Computed values

compound & symmetry & case & functional & remark & result \\
\hline
amorphous gallium zinc oxide with an atomic Ga:Zn ratio of 1:1 & - & Ga atom (bonded to 4 O; 3.00 Å from the defect) (the higher in coupling of 2 such) at interstitial H (charge -1; as a hydroxyl; nearest metals Zn at 2.2 Å, Zn at 2.4 Å, Ga at 2.5 Å, Ga at 3.0 Å and Ga at 3.0 Å) & LAK on r2SCAN geometries & such values missed their lab check; a learned potential made the glass; metals trap two of the electrons; includes a lasting rearrangement of the glass & gallium-71 quadrupolar coupling C_Q 16.8 MHz \\
amorphous Ga-Zn oxide (Ga:Zn = 2:1) & - & O atom (bonded to 3 Ga; 3.36 Å from the defect) at an O vacancy (charge +2; the missing O was bonded to 2 Ga and 1 Zn; nearest metals Ga at 1.8 Å, Zn at 2.3 Å, Ga at 2.4 Å, Ga at 3.1 Å and Ga at 3.1 Å) & HSE06 on r2SCAN geometries & such values missed their lab check; a learned potential made the glass & ¹⁷O C_Q 5.04 MHz \\
adsorbed CH$_{2}$OH on Mo(321) with preadsorbed N(CH$_{3}$)$_{2}$ at 3.6 per nm² & - & 1.11 nm² surface supercell & rev-vdW-DF2 & - & shortest C-Mo distance (adsorbate C, surface Mo) 2.28 Å; shortest O-Mo distance (adsorbate O, surface Mo) 2.25 Å; length of the C–H bond in the adsorbed state 1.10 Å; length of the C–O bond in the adsorbed state 1.46 Å; length of the O–H bond in the adsorbed state 1.00 Å \\
bare (100)-oriented TiN surface & - & ordered monolayer of the carboxylic acid C8H8O2 (R-COOH → RCOO* + ½ H2, R = benzyl) & rev-vdW-DF2 & not checked against measurements; a small difference, which magnifies errors & ΔE$_{rxn}$ per additional molecule for a coverage change from 3.20 to 3.74 nm⁻² (exothermic if negative) -2.3 eV; ΔE$_{rxn}$ per additional molecule for a coverage change from 3.74 to 4.48 nm⁻² (exothermic if negative) -2.8 eV \\
o-HfO$_{2}$ & Pca2$_{1}$ & complex formed by aluminum replacing hafnium and tantalum replacing hafnium (AlHf–TaHf), charge -1, spin 1/2, about C1 symmetry, nucleus: Al with 6 O at 1.89 to 2.10 Å, part of the defect, 3.73 Å from the atom with the most spin & PBEsol on HSE06 geometries & the electron may be partly the host's own; the sign means little, as η is near 1 & ²⁷Al C$_{Q}$ 2.22 MHz \\
amorphous multicomponent oxide with In, Ga and Zn cations in a mole ratio of 4:1:1 & - & H atom (neighbours In at 1.84 Å (which has 5 O), In at 2.00 Å (5 O); nearest O at 2.66 and 2.83 Å) at an O vacancy holding one H (charge +1; as H on metal; the missing O was bonded to 3 In; nearest metals In at 2.1 Å, In at 2.2 Å, In at 2.9 Å, In at 3.7 Å and In at 3.7 Å) & HSE06 on r2SCAN geometries & such values missed their lab check, which had only other elements; a learned potential made the glass; the sign means little, as η is near 1 & C_Q(²H) 0.039 MHz; asymmetry parameter of the nuclear quadrupole interaction 0.90 \\
AlRh & Pm$\bar{3}$m & tensile loading in the [111] direction, uniaxial stress state & DFT-r2SCAN & - & Rh-Al bond length (most elongated bond of this type) under a tensile strain of 0% 2.578 Å; Rh-Al bond length (most elongated bond of this type) under a tensile strain of 1% 2.603 Å; Rh-Al bond length (most elongated bond of this type) under a tensile strain of 2.5% 2.642 Å; Rh-Al bond length (most elongated bond of this type) under a tensile strain of 5% 2.707 Å; Rh-Al bond length (most elongated bond of this type) under a tensile strain of 7.5% 2.771 Å; Rh-Al bond length (most elongated bond of this type) under a tensile strain of 10% 2.835 Å \\
amorphous In-Zn oxide (In:Zn = 1:2) & - & O atom (neighbours Zn at 2.02 Å (which has 4 O), In at 2.12 Å (5 O), Zn at 2.16 Å (5 O), In at 2.19 Å (4 O); 2.85 Å from the defect) at an O vacancy (charge 0; the missing O was bonded to 2 In and 1 Zn; nearest metals Zn at 1.6 Å, In at 1.7 Å, In at 1.8 Å, In at 3.3 Å and Zn at 3.6 Å) & r2SCAN ΔSCF & not checked against measurements; a learned potential made the glass & O 1s XPS binding energy shift vs. the mean over O atoms in the defect-free film 0.27 eV \\
clean wurtzite ZnO(10$\bar{1}$0) & - & C atom (bonded to 3 H and C) of intact adsorbed EtOH, surface coverage 0.75 nm⁻² & r2SCAN ΔSCF on r2SCAN+rVV10 geometries & - & C 1s BE (vs. E$_{vac}$ of the adsorbate-free surface, one-point calibration to experiment) 290.24 eV \\
aqueous Si(OH)F$_{2}$-OSiH$_{3}$ + H$_{3}$PO$_{4}$ reaction (Si–O cleavage, SiO$_{2}$ cluster model) & - & 1 M etchant, 4 more waters treated explicitly, associative channel & r2SCAN-D4/SMD//B3LYP-D4 & this method missed its lab check; the change with temperature is unreliable & log10 of the Eyring rate constant per bond (s⁻¹) at 80 °C and 1 M etchant 4.7; log10 of the Eyring rate constant per bond (s⁻¹) at 160 °C and 1 M etchant 4.4 \\
P-4m2 GaAlAs$_{2}$ doped with 1.4×10²¹ cm⁻³ Se (6.25% of the As sites) & - & non-SOC calculation, ordered alloy host at its undoped r2SCAN lattice constants, periodic neutral impurity array & HSE06 on r2SCAN geometries & this method missed its lab check & calculated Δ(E$_{C}$ − E$_{V}$) on doping for the host-like band edges 0.003 eV \\
t-ZrO$_{2}$ (100) slab in vacuum (P42/nmc, 8 cation layers) & - & indexed with a = 3.6 Å, b = 3.6 Å, c = 5.2 Å, coverage of 1 NH$_{3}$ per 37 Å² on each surface & r2SCAN+rVV10 & not checked against measurements; it may have no barrier to the lower form; sensitive to the arrangement of H; only metastable; the k-mesh can miss a band edge & average bulk-based EA of the two surfaces 1.75 eV \\
La,H-codoped polar orthorhombic HfO$_{2}$ (Pca2₁) with La on 6.25% of cation sites and H on 3.12% of anion sites & - & zero external stress, single Hf$_{30}$La$_{2}$O$_{62}$H$_{2}$ SQS cell, concerted ferroelectric switching by O migration across the cation layers via Pbcm & DFT-PBEsol & not checked against measurements & transition-state energy for polarization switching, relative to the initial polar state 156.3 meV per formula unit; energy of the switched state relative to the initial state, with the dopant sites unchanged -0.1 meV per formula unit; P$_{s}$ along c (ΔP/2) 66.6 μC/cm2 \\
inward diffusive transport of N at the mixed Si–Ti termination of TiSi(210) & - & axes b < c < a, the most weakly bound atom of an adsorbed layer of 5.1 N atoms/nm² (5 per cell), with the others left on the surface, from its most stable site on the surface to that up to 2.15 Å deep & RPBE + harmonic transition-state theory on rescaled rev-vdW-DF2 geometries and vibrations & not checked against measurements & rate constant at 200 °C expressed as log₁₀(k/s⁻¹) 0.7; rate constant at 300 °C expressed as log₁₀(k/s⁻¹) 2.8; rate constant at 400 °C expressed as log₁₀(k/s⁻¹) 4.3 \\
C on O's site with added H near the interface of amorphous Al2O3 on amorphous InGaZnO4 & - & 3.5 Å into the amorphous InGaZnO4 from interface 2 & DFT-HSE06 & one site in one model; a metastable level; the glass itself may hold the carrier; includes a wider rearrangement of the stack; an unsure charge correction; this method missed its lab check & (+2/+1) charge transition level above the VBM of amorphous InGaZnO$_{4}$ 2.16 eV \\
α-cristobalite SiO2(101) with 4.9 single silanols per nm² & - & Mo atom (in C4H13MoN2O; bonded to 2 N and O, and to O of the surface) of the adsorbed product of the step O-Mo(NMe2)3* + H2O → O-Mo(NMe2)2(OH)* + HNMe2 (earlier: Mo(NMe2)4 binds at O-H and loses NMe2 as HNMe2), coverage 0.61 per nm² & PBEsol ΔSCF on r2SCAN+rVV10 geometries & not checked against measurements; not fully relaxed in its magnetic state; the product may have lower forms; less sure for a transition metal in a compound & core-level Mo 3d5/2 binding-energy shift (relative to Mo bonded to 4 N in gaseous Mo(NMe2)4) 1.50 eV \\
clean (10$\bar{1}$0) surface of β-Si$_{3}$N$_{4}$ & - & C atom (in C2H5; bonded to 3 H and C) of reacted ZnEt2 (split into C2H5Zn (on N) and C2H5 (on Si)), surface coverage 0.76 nm⁻² & r2SCAN ΔSCF on r2SCAN+rVV10 geometries & its lab check passed, but had no case like this; other products may be lower & C 1s BE (vs. E$_{vac}$ of the adsorbate-free surface, one-point calibration to experiment) 290.43 eV \\
rhombohedral perovskite AlLaO$_{3}$ & - & vacancy on the aluminum sublattice (VAl), net magnetization 3 μB (q = +2), 2 μB (q = +1) & DFT-r2SCAN & the same atoms are lower as another defect; the spin is unsure; such energies were too low in their lab check & E$_{em}$^vert (e⁻ capture, initial q = +2) 3.55 eV; optical ionization energy (vertical) for hole detrapping from charge +2 0.84 eV \\
Al$_{3}$Ni$_{2}$ & P$\bar{3}$m1 & argon trapped by the aluminum vacancy, energetically preferred site on the Al sublattice & DFT-r2SCAN & not checked against measurements; includes the vacancy's move to another kind of site & log10 of the vacancy concentration per host atom required to trap 50% of the Ar at 100 °C -48.2; log10 of the vacancy concentration per host atom required to trap 50% of the Ar at 400 °C -27.2; log10 of the vacancy concentration per host atom required to trap 50% of the Ar at 800 °C -17.5 \\
amorphous multicomponent oxide with In, Ga and Zn cations in a mole ratio of 3:2:1 & - & Zn atom (bonded to 5 O; 3.02 Å from the defect) at an O vacancy holding one H (charge -1; as H on metal; the missing O was bonded to 1 In, 1 Ga and 2 Zn; nearest metals Ga at 1.8 Å, Zn at 1.8 Å, In at 2.4 Å, Zn at 2.4 Å and Ga at 2.6 Å) & DFT-r2SCAN & not checked against measurements; a learned potential made the glass; it may ionize in a larger cell; metals trap two of the electrons, and in HSE06 such forms are almost never as stable as charge +1; without the cell's charged background, about 0.2 eV higher per unit of positive charge; with the core hole its sign may differ & initial-state Zn 1s core-level binding energy shift relative to the Zn average in the defect-free film -0.11 eV; initial-state Zn 1s core-level shift (CLS) from the same atom's binding energy in the pristine structure -0.06 eV \\
MgSiO$_{3}$ with an amorphous structure & - & reaction Mg-O + NH3 → Mg-NH2 + H-O of one molecule with one Mg-O bond, at a representative 1.96 Å Mg–O bond, with the attacked Mg coordinated by 4 O, and the leaving O by 1 Si and 3 Mg at 90°, 95° and 156° to that bond & r2SCAN on r2SCAN+rVV10 geometries & the same calculation in r2SCAN+rVV10 missed its lab check on reaction energies; a learned potential made the glass; other bonds change too; the search is unsure in glasses with a metal; the attacked bond doesn't fully break & net reaction energy E$_{rxn}$ (reference: molecule in vacuum and empty glass matrix, negative values favorable) 1.63 eV \\
AlN(0001) surface with 3/4 of the topmost Al atoms terminated by OH and the remaining 1/4 by H$_{2}$O & - & surface O atom (bonded to 2 H and Al; donating an H bond to Br, donating an H bond to O; level with the adsorbate-free surface's top heavy atom) beside reacted HBr (split into Br (with no bond to the surface) and H (on O)), surface coverage 1.00 nm⁻² & PBEsol ΔSCF on r2SCAN+rVV10 geometries & its lab check passed, but had no case like this; the slab has an unscreened polarization field; the surface is metastable, as it has a lower form; the slab's own field lowers the top's lines by roughly 0.55 eV against the substrate's; other products may be lower & O 1s BE (vs. E$_{vac}$ of the adsorbate-free surface, one-point calibration to experiment) 537.48 eV \\
RhSi & Pnma & osmium diffusion by exchange with a vacancy, Rh-substitutional, in a pair with V_Rh, axes chosen so that c > a > b, rich limits at Δμ$_{i}$ = 0 or zero vacancy formation energy, whichever is reached first, without other compounds & optB86b-vdW on r2SCAN geometries & the same calculation in r2SCAN missed its lab check; diffusion in real samples may be far faster & Q with thermal equilibrium vacancies (Rh-rich limit) 5.67 eV; Q with thermal equilibrium vacancies (Si-rich limit) 4.10 eV \\
amorphous InGaZnO4 of low density (5.24 g/cm³) & - & O atom (bonded to 1 In, 1 Ga and 1 Zn; 2.90 Å from the defect) at an O vacancy holding two H (charge 0; as two H on metals; the missing O was bonded to 1 In, 1 Ga and 1 Zn; nearest metals Ga at 1.7 Å, Zn at 2.0 Å, In at 2.6 Å, Zn at 3.0 Å and In at 3.6 Å) & DFT-r2SCAN & not checked against measurements; a learned potential made the glass; includes a lasting rearrangement of the glass; with the core hole its sign may differ & initial-state O 1s core-level binding energy shift relative to the O average in the defect-free film -0.03 eV; initial-state O 1s core-level shift (CLS) from the same atom's binding energy in the pristine structure 0.14 eV \\
the reaction AlH(CH3)2* → Al(CH3)2* + H* on Al-terminated θ-CuAl2(001) precovered with 2.2 dmap per nm² & - & 1.83 nm² cell, dmap: 1-dimethylamino-2-propoxide & harmonic transition-state theory on RPBE//rev-vdW-DF2 & the layer rearranges into a higher form than its reference, and a lower one may exist; the surface itself rearranges & 200 °C forward rate constant, log10(k/s⁻¹) 6.8; 300 °C forward rate constant, log10(k/s⁻¹) 8.0; 400 °C forward rate constant, log10(k/s⁻¹) 8.8 \\
CaO & Fm$\bar{3}$m & tensile loading in the [111] direction, uniaxial stress state & DFT-r2SCAN & - & volumetric strain at a tensile strain of 1% 0.6 %; volumetric strain at a tensile strain of 2.5% 1.4 %; volumetric strain at a tensile strain of 5% 3.0 %; volumetric strain at a tensile strain of 7.5% 4.7 %; volumetric strain at a tensile strain of 10% 6.6 %; volumetric strain at a tensile strain of 12.5% 8.7 % \\
Al7BN8 & Cm & As on N's site, an ordered alloy, on the 2a site with 1 B + 3 Al neighbours at a mean 1.83 Å & r2SCAN with HSE06 band edges & a charge may not be stable; the host's gap may be too narrow & trap level E$_{t}$ − E$_{v}$ (2+/+) 1.42 eV; trap depth E$_{c}$ − E$_{t}$ (2+/+) 3.66 eV; trap level E$_{t}$ − E$_{v}$ (+/0) 1.44 eV; trap depth E$_{c}$ − E$_{t}$ (+/0) 3.65 eV \\
zincblende AsGa & - & complex formed by carbon replacing arsenic and a gallium-on-arsenic antisite (CAs–GaAs), lowest-energy structure taken separately for each charge & DD-r2SCAN & the spin is unsure & trap level E$_{t}$ − E$_{v}$ (+/0) 0.08 eV; dε(+1/0)/dP, referenced to the VBM -6 meV/GPa; rate of change with pressure of E$_{C}$ − E$_{T}$ for the (+1/0) level 120 meV/GPa \\
the gas-phase oxygen transfer RuCl4 + N2O → RuOCl4 + N2 & - & - & transition-state theory with Eckart tunneling on ωB97M-V//ωB97X-D3(BJ) & this method missed its lab check on rates; a ground state's spin is unsure; spin-contaminated; a far lower saddle may exist & decadic logarithm of the fraction of reactive collisions in the infinite-pressure limit at 100 °C -28.4; decadic logarithm of the fraction of reactive collisions in the infinite-pressure limit at 200 °C -23.1; decadic logarithm of the fraction of reactive collisions in the infinite-pressure limit at 300 °C -19.7; decadic logarithm of the fraction of reactive collisions in the infinite-pressure limit at 400 °C -17.2 \\
Hf(CpH)Cp adsorbed on Hf/N-terminated HfN(100) & - & - & RPBE//rev-vdW-DF2 & the same calculation in rev-vdW-DF2 missed its lab check & formation energy (reference species: Hf(s), CH$_{4}$(g), H$_{2}$(g)) 12.29 eV \\
wurtzite GaN alloyed with Sr and Sn at 16.7% and 16.7% of the cation sites, respectively & - & cell and ions relaxed to zero stress, single Ga$_{32}$Sr$_{8}$Sn$_{8}$N$_{48}$ SQS cell & r2SCAN+rVV10 & not checked against measurements & a lattice parameter 3.360 Å; c 5.420 Å \\
O vacancy in amorphous In–Zn–O with a cation ratio In:Zn of 1:1 & - & simulation cell of 162 atoms, sample ID 3 & DFT-r2SCAN & a learned potential made the glass; not checked against measurements; the RPA puts such levels lower in energy; the neutral vacancy may ionise in a larger cell & energy separation E$_{C}$ − E$_{T}$ for the +2/0 transition between the lowest-energy sites of the two charge states -0.82 eV \\